formula; space group; case; functional; remark; result
m-hafnium dioxide; -; Be_Hf defect, net spin 1 μB at charge -1 and 0 μB at charge -2; r2SCAN; "it has rearranged away from the named sites; one charge is never the lowest (negative U); this method missed its lab check"; "transition level above valence band (-1/-2) 0.31 eV; transition level below conduction band (-1/-2) 4.28 eV"
adatom of Au on free-standing pentagonal monolayer PdSe₂; -; -; HSE06; such values missed their lab check; "transition level above valence band (+1/0) 0.49 eV; transition level below conduction band (+1/0) 1.73 eV; transition level relative to the vacuum level (+1/0) -5.49 eV; transition level above valence band (0/-1) 1.28 eV; transition level below conduction band (0/-1) 0.93 eV; transition level relative to the vacuum level (0/-1) -4.69 eV"
beta-Si3N4; P63/m; P on Si's site, net spin 0 μB at charge +1 and 1 μB at charge 0; r2SCAN; "one charge is never the lowest (negative U); this method missed its lab check"; "transition level above valence band (+1/0) 4.01 eV; transition level below conduction band (+1/0) 0.98 eV"
4H-carborundum; P6₃mc, no. 186; Niᵢ defect, net spin 2 μB at charge +2 and 1 μB at charge +1, in a metastable form at charge +1; r2SCAN; this method missed its lab check; "transition level above valence band (+2/+1) 0.24 eV; transition level below conduction band (+2/+1) 2.37 eV"
HfZrO4; Cmmm; Ga on Hf's site; DD-RSH-CAM; this method missed its lab check; "transition level above valence band (0/-1) 1.58 eV; transition level below conduction band (0/-1) 4.87 eV"
Nb on Mo's site beside N on S's site in free-standing monolayer 2H-MoS2; -; -; dielectric-dependent range-separated hybrid r2SCAN; such values missed their lab check; "transition level above valence band (0/-1) 1.30 eV; transition level below conduction band (0/-1) 1.45 eV; transition level relative to the vacuum level (0/-1) -5.36 eV; transition level above valence band (-1/-2) 2.41 eV; transition level below conduction band (-1/-2) 0.35 eV; transition level relative to the vacuum level (-1/-2) -4.25 eV"
rock-salt magnesium monoxide; -; B_Mg defect, in its lowest form at each charge; HSE06; not checked against measurements; "transition level above valence band (0/-1) 6.23 eV; pressure coefficient of the transition level's height above the valence band (0/-1) 52 meV/GPa; pressure coefficient of the transition level's depth below the conduction band (0/-1) 13 meV/GPa"
W-substitutional Zn in freestanding ML 2H-WSe₂; -; -; r2SCAN+rVV10 with spin–orbit coupling; such values missed their lab check; "transition level above valence band (+1/0) -0.19 eV; transition level below conduction band (+1/0) 1.60 eV; transition level relative to the vacuum level (+1/0) -5.28 eV; transition level above valence band (0/-1) 0.62 eV; transition level below conduction band (0/-1) 0.79 eV; transition level relative to the vacuum level (0/-1) -4.47 eV"
Li adatom on a freestanding 1T-phase SnS₂ monolayer; -; -; r2SCAN+rVV10; "a shallow level, mostly set by the cell's size; depends on the cell's size; such values missed their lab check"; "transition level above valence band (+1/0) 1.55 eV; transition level below conduction band (+1/0) 0.40 eV; transition level relative to the vacuum level (+1/0) -5.56 eV"
gamma-InSe; R3m; interstitial Cl; DD-RSH-CAM; "a lower state may be missing; this method missed its lab check"; "transition level above valence band (+1/-1) 1.20 eV; transition level below conduction band (+1/-1) 0.25 eV"
isolated In atom dissolved in a-SiOC (9% C, no H); -; mean over cells' lowest sites; DD-PBE0 on r2SCAN geometries; "not checked against measurements; the glass is a bond-switching model; charge or spin leaves the guest in some cells"; transition level above valence band (+1/0) 5.52 eV
InAl₇N₈; Cm, no. 8; H_N defect, an ordered alloy, on the 4b site with 3 Al + 1 In neighbours at a mean 1.92 Å; DD-RSH-CAM; -; "transition level above valence band (+2/0) 3.04 eV; transition level below conduction band (+2/0) 2.19 eV; transition level above valence band (0/-1) 5.10 eV; transition level below conduction band (0/-1) 0.12 eV"